Within r²SCAN, Rh3Te4 (C2/m, #12) is found to have an elastic stiffness constant C11 of 128 GPa, an elastic stiffness constant C12 of 66.7 GPa, an elastic stiffness constant C13 of 46.0 GPa, an elastic stiffness constant C22 of 166 GPa, an elastic stiffness constant C23 of 84.1 GPa and an elastic stiffness constant C33 of 155 GPa.

TiVSi (Pnma, #62) was studied in r²SCAN, where its elastic stiffness constant C44 equals 121 GPa, its elastic stiffness constant C55 equals 93.9 GPa and its elastic stiffness constant C66 equals 144 GPa.

Within r²SCAN, Ca3CuZn3 (C2/m) is found to have an elastic stiffness constant C46 of 2.1 GPa.

Within r²SCAN, Pd2Pt3B2 (C2/m, #12) is found to have an elastic stiffness constant C11 of 235 GPa, an elastic stiffness constant C12 of 172 GPa, an elastic stiffness constant C13 of 178 GPa, an elastic stiffness constant C22 of 304 GPa, an elastic stiffness constant C23 of 148 GPa and an elastic stiffness constant C33 of 180 GPa.

Within r²SCAN, Ca5Zn2Sn5 (Immm) is found to have an elastic stiffness constant C11 of 106 GPa, an elastic stiffness constant C12 of 19.9 GPa, an elastic stiffness constant C13 of 31.5 GPa, an elastic stiffness constant C22 of 86.7 GPa, an elastic stiffness constant C23 of 26.2 GPa and an elastic stiffness constant C33 of 66.9 GPa.

MgCuAu14 (P4/mmm, #123) was studied in r²SCAN, where its elastic stiffness constant C11 equals 192 GPa, its elastic stiffness constant C12 equals 117 GPa, its elastic stiffness constant C13 equals 136 GPa, its elastic stiffness constant C33 equals 167 GPa, its elastic stiffness constant C44 equals 24.6 GPa and its elastic stiffness constant C66 equals 9.2 GPa.

LaPd6Te2 (I4mm, #107) was studied in r²SCAN, where its elastic stiffness constant C11 equals 118 GPa, its elastic stiffness constant C12 equals 77.5 GPa, its elastic stiffness constant C13 equals 76.6 GPa, its elastic stiffness constant C33 equals 136 GPa, its elastic stiffness constant C44 equals 20.1 GPa and its elastic stiffness constant C66 equals 31.5 GPa.

CuCrO4 (Imma, #74) was studied in r2SCAN+rVV10, where its elastic stiffness constant C11 equals 266 GPa, its elastic stiffness constant C12 equals 69.9 GPa, its elastic stiffness constant C13 equals 51.5 GPa, its elastic stiffness constant C22 equals 140 GPa, its elastic stiffness constant C23 equals 43.8 GPa and its elastic stiffness constant C33 equals 51.0 GPa.

Within r²SCAN, La4Rh4O11 (Pm, #6) is found to have an elastic stiffness constant C44 of 65.5 GPa, an elastic stiffness constant C55 of 107 GPa, an elastic stiffness constant C66 of 47.9 GPa, an elastic stiffness constant C15 of -7.4 GPa, an elastic stiffness constant C25 of -13.4 GPa and an elastic stiffness constant C35 of -4.0 GPa.

Within r2SCAN+rVV10, CsY(SeO3)Cl2 (P21/c, #14) is found to have an elastic stiffness constant C44 of 4.6 GPa, an elastic stiffness constant C55 of 8.1 GPa, an elastic stiffness constant C66 of 13.7 GPa, an elastic stiffness constant C15 of 0.9 GPa, an elastic stiffness constant C25 of 1.2 GPa and an elastic stiffness constant C35 of 4.3 GPa.

Within r²SCAN, CsHSeO4 (P21/c, #14) is found to have an elastic stiffness constant C46 of -1.9 GPa.

Tl2Cr2O7 (P-1, #2) was studied in r²SCAN, where its elastic stiffness constant C11 equals 46.6 GPa, its elastic stiffness constant C12 equals 17.3 GPa, its elastic stiffness constant C13 equals 13.0 GPa, its elastic stiffness constant C22 equals 45.5 GPa, its elastic stiffness constant C23 equals 16.4 GPa and its elastic stiffness constant C33 equals 43.2 GPa.

Within r2SCAN+rVV10, Sr3Au2As4 (C2/m, #12) is found to have an elastic stiffness constant C46 of 6.2 GPa.

Within r²SCAN, Ag2ScInS4 (I-4, #82) is found to have an elastic stiffness constant C16 of -0.2 GPa.

LiFeMoO4Cl (P21/m, #11) was studied in r2SCAN+U, where its elastic stiffness constant C11 equals 79.7 GPa, its elastic stiffness constant C12 equals 25.7 GPa, its elastic stiffness constant C13 equals 31.1 GPa, its elastic stiffness constant C22 equals 141 GPa, its elastic stiffness constant C23 equals 52.0 GPa and its elastic stiffness constant C33 equals 105 GPa.

Within r²SCAN, LiGdO2 (Pnma, #62) is found to have an elastic stiffness constant C11 of 213 GPa, an elastic stiffness constant C12 of 71.1 GPa, an elastic stiffness constant C13 of 92.2 GPa, an elastic stiffness constant C22 of 220 GPa, an elastic stiffness constant C23 of 65.0 GPa and an elastic stiffness constant C33 of 186 GPa.

V5MoRu2 (I4/mmm, #139) was studied in r²SCAN, where its elastic stiffness constant C11 equals 458 GPa, its elastic stiffness constant C12 equals 146 GPa, its elastic stiffness constant C13 equals 146 GPa, its elastic stiffness constant C33 equals 455 GPa, its elastic stiffness constant C44 equals 85.2 GPa and its elastic stiffness constant C66 equals 83.4 GPa.

Within r²SCAN, Y3InS6 (Pnnm, #58) is found to have an elastic stiffness constant C44 of 41.3 GPa, an elastic stiffness constant C55 of 40.1 GPa and an elastic stiffness constant C66 of 39.0 GPa.

Within r²SCAN, LaYGaGe (Amm2, #38) is found to have an elastic stiffness constant C44 of 42.7 GPa, an elastic stiffness constant C55 of 35.1 GPa and an elastic stiffness constant C66 of 68.4 GPa.

Within r²SCAN, CaAgIn4 (Cmcm, #63) is found to have an elastic stiffness constant C44 of 19.3 GPa, an elastic stiffness constant C55 of 30.5 GPa and an elastic stiffness constant C66 of 12.6 GPa.

Within r²SCAN, CaSnF6 (Fm-3m, #225) is found to have an elastic stiffness constant C11 of 163 GPa, an elastic stiffness constant C12 of 11.2 GPa and an elastic stiffness constant C44 of 8.9 GPa.

Ba2NbO3N (Cmcm, #63) was studied in r²SCAN, where its elastic stiffness constant C11 equals 184 GPa, its elastic stiffness constant C12 equals 72.7 GPa, its elastic stiffness constant C13 equals 68.3 GPa, its elastic stiffness constant C22 equals 209 GPa, its elastic stiffness constant C23 equals 57.1 GPa and its elastic stiffness constant C33 equals 230 GPa.

KBiS2 (R-3m) was studied in r2SCAN+rVV10, where its elastic stiffness constant C11 equals 87.0 GPa, its elastic stiffness constant C12 equals 24.0 GPa, its elastic stiffness constant C13 equals 29.1 GPa, its elastic stiffness constant C33 equals 68.4 GPa, its elastic stiffness constant C44 equals 30.8 GPa and its elastic stiffness constant C14 equals 13.8 GPa.

Within r2SCAN+rVV10, FeN2Se2 (C2/m, #12) is found to have an elastic stiffness constant C44 of 0.1 GPa, an elastic stiffness constant C55 of 5.2 GPa, an elastic stiffness constant C66 of 15.3 GPa, an elastic stiffness constant C15 of 1.2 GPa, an elastic stiffness constant C25 of -0.6 GPa and an elastic stiffness constant C35 of -0.7 GPa.

LaRh2Cu3 (P6/mmm, #191) was studied in r²SCAN, where its elastic stiffness constant C11 equals 164 GPa, its elastic stiffness constant C12 equals 125 GPa, its elastic stiffness constant C13 equals 99.4 GPa, its elastic stiffness constant C33 equals 247 GPa and its elastic stiffness constant C44 equals 54.2 GPa.

Within r²SCAN, CaNi3 (R-3m, #166) is found to have an elastic stiffness constant C11 of 183 GPa, an elastic stiffness constant C12 of 85.9 GPa, an elastic stiffness constant C13 of 73.6 GPa, an elastic stiffness constant C33 of 214 GPa, an elastic stiffness constant C44 of 55.7 GPa and an elastic stiffness constant C14 of 10.4 GPa.

Within r2SCAN+U, CoFeCrO4 (Imma, #74) is found to have an elastic stiffness constant C44 of 85.1 GPa, an elastic stiffness constant C55 of 82.8 GPa and an elastic stiffness constant C66 of 57.1 GPa.

MgNi2In2 (Pmmn, #59) was studied in r²SCAN, where its elastic stiffness constant C11 equals 168 GPa, its elastic stiffness constant C12 equals 50.2 GPa, its elastic stiffness constant C13 equals 78.5 GPa, its elastic stiffness constant C22 equals 152 GPa, its elastic stiffness constant C23 equals 61.2 GPa and its elastic stiffness constant C33 equals 156 GPa.

Within r²SCAN, YCuW2O8 (P2/c, #13) is found to have an elastic stiffness constant C44 of 27.7 GPa, an elastic stiffness constant C55 of 38.0 GPa, an elastic stiffness constant C66 of 54.5 GPa, an elastic stiffness constant C15 of -9.8 GPa, an elastic stiffness constant C25 of 31.3 GPa and an elastic stiffness constant C35 of -3.7 GPa.

Ta4Nb3Au2 (C2/m, #12) was studied in r²SCAN, where its elastic stiffness constant C46 equals 2.7 GPa.

BaNb(PO4)2 (C2/m) was studied in r²SCAN, where its elastic stiffness constant C44 equals 44.2 GPa, its elastic stiffness constant C55 equals 34.3 GPa, its elastic stiffness constant C66 equals 36.8 GPa, its elastic stiffness constant C15 equals -14.2 GPa, its elastic stiffness constant C25 equals -18.8 GPa and its elastic stiffness constant C35 equals -7.3 GPa.

Within r2SCAN+U, Sr2VWO6 (C2/m, #12) is found to have an elastic stiffness constant C11 of 318 GPa, an elastic stiffness constant C12 of 97.8 GPa, an elastic stiffness constant C13 of 79.5 GPa, an elastic stiffness constant C22 of 325 GPa, an elastic stiffness constant C23 of 118 GPa and an elastic stiffness constant C33 of 325 GPa.